Computed values

reaction CH$_2$CH(CH$_2$)O* + O* → CH$_2$CH(CH)O* + OH* on the Mo(321) surface by r2SCAN+rVV10//rev-vdW-DF2 (remark: the same calculation in rev-vdW-DF2 missed its lab check) -> ΔE‡ from the separately adsorbed reactants 1.91 eV
reaction Rh(Me-amd)* + O* → Rh(CH3NC(CH3)NCH2)* + OH* on Rh(111), Me-amd: N,N'-dimethylacetamidinate by rev-vdW-DF2 (remark: this method missed its lab check) -> ΔE‡ from the separately adsorbed reactants 1.03 eV
reaction Ru(CH3)Cp(CO)2* + O* → Ru(CH3)Cp(CO)* + CO2* on Ru(0001) by r2SCAN+rVV10//rev-vdW-DF2 (remark: the same calculation in rev-vdW-DF2 missed its lab check; a lower path, on which other bonds change too, may exist) -> ΔE‡ from the separately adsorbed reactants 1.94 eV
reaction Ir(C2H4)2(acac)* + O* → Ir(CH3C(O)CC(CH3)O)(C2H4)2* + OH* on Ir(211), acac: acetylacetonate by optB88-vdW//rev-vdW-DF2 (remark: the same calculation in rev-vdW-DF2 missed its lab check) -> ΔE‡ from the separately adsorbed reactants 1.59 eV
TiBr$_4$(ad) + Al(CH$_3$CH(CH$_2$)CH$_3$)2(ad) → TiBr$_3$(ad) + Al(CH$_3$CH(CH$_2$)CH$_3$)2Br(ad) on Al$_3$Ti(110) (Al-terminated) by r2SCAN+rVV10//rev-vdW-DF2 (remark: the same calculation in rev-vdW-DF2 missed its lab check; may include the slab's own magnetism; the program warned about an electronic state; close to its periodic image, so may depend on the cell's size; further bonds break past the saddle) -> ΔE‡ from the separately adsorbed reactants 0.53 eV
Al(CH$_3$CH(CH$_2$)CH$_3$)3* + TiF$_4$* → Al(CH$_3$CH(CH$_2$)CH$_3$)3F* + TiF$_3$* on the Al-terminated γ-TiAl(110) surface by r2SCAN+rVV10//rev-vdW-DF2 (remark: the same calculation in rev-vdW-DF2 missed its lab check; a lower path, on which other bonds change too, may exist; a much lower path may exist; the slab's lower magnetic state isn't used; further bonds break past the saddle) -> ΔE‡ from the separately adsorbed reactants 2.40 eV
the reaction AlCl* + H* → Al* + HCl* on Al/Ni-terminated NiAl(110) by rev-vdW-DF2 (remark: this method missed its lab check; the top lies below the separated reactants or products) -> ΔE‡ from the separately adsorbed reactants 2.19 eV